Calculated properties

Formula, Symmetry, Functional, Bulk modulus [GPa]
CoNi2Au6Ga6 intermetallic, R3, PET-OMat-S (machine-learned potential), 103